First-principles data

the gas-phase reaction P(CF3)Cl2 → PCl2 + CF3
functional: ωB97M-V//PBE0-D3(BJ)
bond dissociation enthalpy (BDE) at 298 K: 274.5 kJ/mol
free energy change ΔG for the reaction at 298 K, 1 bar: 220 kJ/mol
free energy change ΔG for the reaction at 500 K, 1 bar: 182 kJ/mol
free energy change ΔG for the reaction at 700 K, 1 bar: 146 kJ/mol

gas-phase reaction Ca(tfac)2 → Ca(tfac) + tfac, tfac: trifluoroacetylacetonato
functional: PBE0-D3(BJ)
remark: not checked against measurements
bond dissociation enthalpy (BDE) at 298 K: 522.1 kJ/mol
reaction entropy at 298 K and 1 bar: 202 J/(mol K)

the gas-phase reaction BeI2 → BeI + I
functional: ωB97M(2)//PBE0-D3(BJ)
remark: not checked against measurements
bond dissociation enthalpy (BDE) at 298 K: 382.2 kJ/mol

the gas-phase reaction Ni(allyl)(hfac) → Ni(hfac) + allyl, hfac: hexafluoroacetylacetonato
functional: ωB97M-V//PBE0-D3(BJ)
remark: not checked against measurements; unsure, as CCSD(T) disagrees
bond dissociation enthalpy (BDE) at 298 K: 238.7 kJ/mol
free energy change ΔG for the reaction at 298 K, 1 bar: 181 kJ/mol
free energy change ΔG for the reaction at 500 K, 1 bar: 140 kJ/mol
free energy change ΔG for the reaction at 700 K, 1 bar: 100 kJ/mol

the gas-phase reaction Sr(nacnac)2 → Sr(nacnac) + nacnac, nacnac: N,N'-dimethyl-2,4-pentanediiminato
functional: ωB97M-V//PBE0-D3(BJ)
remark: not checked against measurements
bond dissociation enthalpy (BDE) at 298 K: 393.6 kJ/mol
free energy change ΔG for the reaction at 298 K, 1 bar: 334 kJ/mol
free energy change ΔG for the reaction at 500 K, 1 bar: 291 kJ/mol
free energy change ΔG for the reaction at 700 K, 1 bar: 248 kJ/mol

gas-phase reaction TiMe3 → TiMe2 + Me
functional: r2SCAN-D4//PBE0-D3(BJ)
bond dissociation enthalpy (BDE) at 298 K: 257.3 kJ/mol

gas-phase reaction ScCl2(NMe2) → ScCl2 + NMe2
functional: CCSD(T)//PBE0-D3(BJ)
remark: not checked against measurements
bond dissociation enthalpy (BDE) at 298 K: 388.8 kJ/mol

gas-phase reaction GeCl2(NCMe) → GeCl2 + MeCN, NCMe: acetonitrile
functional: r2SCAN-D4//PBE0-D3(BJ)
remark: not checked against measurements
bond dissociation enthalpy (BDE) at 298 K: 45.2 kJ/mol

the gas-phase reaction PH2(OMe) → PH2 + OMe
functional: PBE0-D3(BJ)
remark: not checked against measurements
bond dissociation enthalpy (BDE) at 298 K: 311.2 kJ/mol
reaction entropy at 298 K and 1 bar: 163 J/(mol K)

gas-phase reaction YCp2Ph → YCp2 + Ph
functional: ωB97M(2)//PBE0-D3(BJ)
remark: not checked against measurements
bond dissociation enthalpy (BDE) at 298 K: 346.1 kJ/mol

the gas-phase reaction ZnCl(NH2) → Zn(NH2) + Cl
functional: CCSD(T)//PBE0-D3(BJ)
bond dissociation enthalpy (BDE) at 298 K: 451.4 kJ/mol

the gas-phase reaction NbCl5(NHMe2) → NbCl5 + HNMe2
functional: r2SCAN-D4//PBE0-D3(BJ)
remark: not checked against measurements
bond dissociation enthalpy (BDE) at 298 K: 110.3 kJ/mol